sodium mercury sulfide Na2HgS2 (No. 61), (110) face by r2SCAN+rVV10 (remark: may be polar) => surface energy σ 0.47 J/m2
triiron silicide(111) slab (No. 123) by r2SCAN meta-GGA => surface energy σ 2.14 J/m2
intermetallic Ba11Cd8Bi14(100) slab (No. 12) by DFT (PBEsol) (remark: perhaps lowered by a distortion) => surface energy σ 0.42 J/m2
lanthanum bismuth telluride La4BiTe7 (No. 111), (101) face by r2SCAN+rVV10 => surface energy σ 0.69 J/m2
lanthanum gold oxide LaAuO3 (No. 12), (111) face by r2SCAN meta-GGA => surface energy σ 0.62 J/m2
intermetallic Mg2Ni2Ga(110) slab (No. 15), without spin polarization by r2SCAN meta-GGA => surface energy σ 1.42 J/m2
scandium selenide Sc5Se6 (No. 12), (101) face by r2SCAN meta-GGA => surface energy σ 0.53 J/m2
magnesium zinc sulfide MgZn2S3 (No. 36), (010) face by r2SCAN meta-GGA => surface energy σ 0.54 J/m2
tungsten aluminum boride W2AlB2 (No. 127), (211) face by r2SCAN meta-GGA => surface energy σ 2.91 J/m2
silver tin selenide Ag4Sn3Se8 (No. 166), (10-14) face by r2SCAN+rVV10 => surface energy σ 0.44 J/m2
Sc2GeTe4 (C2/m), (100) surface by r2SCAN+rVV10 (remark: may be polar) => surface energy σ 0.63 J/m2
potassium ferrite(110) slab (No. 122) by r2SCAN meta-GGA => surface energy σ 1.01 J/m2